Computed values

## rhombohedral AlBiO3
DD-RSH-CAM with spin-orbit coupling results
theoretical minimum direct energy gap less the fundamental gap with the dielectric-dependent range-separated hybrid DD-RSH-CAM: 0.00 eV

## Cd4CaO5 (#187)
DD-RSH-CAM with spin-orbit coupling results
theoretical minimum direct energy gap less the fundamental gap with the dielectric-dependent range-separated hybrid DD-RSH-CAM: 0.45 eV

## ottemannite ditin trisulfide (#62)
DD-RSH-CAM with spin-orbit coupling results
theoretical minimum direct energy gap less the fundamental gap with the dielectric-dependent range-separated hybrid DD-RSH-CAM: 0.06 eV

## AgAsS (#62)
DD-RSH-CAM with spin-orbit coupling results
theoretical minimum direct energy gap less the fundamental gap with the dielectric-dependent range-separated hybrid DD-RSH-CAM: 0.10 eV

## KSrBiHfO6 (F-43m)
DD-RSH-CAM with spin-orbit coupling results
theoretical minimum direct energy gap less the fundamental gap with the dielectric-dependent range-separated hybrid DD-RSH-CAM: 0.05 eV

## HgMg4S5 (#82)
DD-RSH-CAM with spin-orbit coupling results
theoretical minimum direct energy gap less the fundamental gap with the dielectric-dependent range-separated hybrid DD-RSH-CAM: 0.00 eV

## Pb2ZrTiO6 (P4mm)
DD-RSH-CAM with spin-orbit coupling results
theoretical minimum direct energy gap less the fundamental gap with the dielectric-dependent range-separated hybrid DD-RSH-CAM: 0.46 eV

## cation-ordered rock salt trilithium niobate
DD-RSH-CAM with spin-orbit coupling results
theoretical minimum direct energy gap less the fundamental gap with the dielectric-dependent range-separated hybrid DD-RSH-CAM: 0.00 eV

## cubic double perovskite barium zinc tungstate
DD-RSH-CAM with spin-orbit coupling results
theoretical minimum direct energy gap less the fundamental gap with the dielectric-dependent range-separated hybrid DD-RSH-CAM: 0.06 eV

## CdGeN2 (cadmium germanium nitride) (#26)
DD-RSH-CAM with spin-orbit coupling results
theoretical minimum direct energy gap less the fundamental gap with the dielectric-dependent range-separated hybrid DD-RSH-CAM: 0.00 eV

## Al3AgAs2Se2 (#115)
DD-RSH-CAM with spin-orbit coupling results
theoretical minimum direct energy gap less the fundamental gap with the dielectric-dependent range-separated hybrid DD-RSH-CAM: 0.00 eV

## BaHfN2 (P4/nmm)
DD-RSH-CAM with spin-orbit coupling results
theoretical minimum direct energy gap less the fundamental gap with the dielectric-dependent range-separated hybrid DD-RSH-CAM: 0.00 eV

## Ca3SiO4Cl2 (P21/c)
DD-RSH-CAM results
theoretical minimum direct energy gap less the fundamental gap with the dielectric-dependent range-separated hybrid DD-RSH-CAM: 0.00 eV

## Zn3LuN3 (#194)
DD-RSH-CAM with spin-orbit coupling results
theoretical minimum direct energy gap less the fundamental gap with the dielectric-dependent range-separated hybrid DD-RSH-CAM: 0.00 eV

## Ca2Mg2P3 (C2/m)
DD-RSH-CAM results
theoretical minimum direct energy gap less the fundamental gap with the dielectric-dependent range-separated hybrid DD-RSH-CAM: 0.13 eV